Simulation summary

Q: What does PBE0-D3(BJ)/SMD//B3LYP-D4 give for the aqueous-phase hydrolysis of the Si-O linkage by H3O⁺ in the Si(OH)3-OSi(OH)F2 cluster representing SiO2 (3 further explicit waters, etchant at 1 mol/L, associative path) (remark: this method missed its lab check; in ωB97M-V/SMD it lies below a neighboring minimum, so is no barrier from that side; probably too high, as the hydronium must stay beside the bond)?
A: The G(TS1) − G(separated reactants) for Si–O formation at 25 °C is 66.6 kJ mol⁻¹, the Gibbs free energy of the second transition state (H transfer) relative to the separated reactants at 25 °C is 84.6 kJ mol⁻¹ and the ΔG(isolated reactants → TS3) at 25 °C with Si-O bond breaking and H transfer in TS3 is 85.1 kJ mol⁻¹.

Q: What does RPBE//r2SCAN+rVV10 give for a neutral P atom on N's site in clean GaN(10-10) (1.32 nm² cell) (remark: r2SCAN+rVV10 missed its lab check)?
A: The E_seg(6→surface), negative = favourable is -2.26 eV, the segregation energy from the 6th to the 2nd atomic layer, negative if favorable is -0.49 eV, the ΔE_seg(L6→L3), negative for favourable segregation is -0.38 eV and the ΔE_seg (L6 → L4), <0 favourable is -0.06 eV.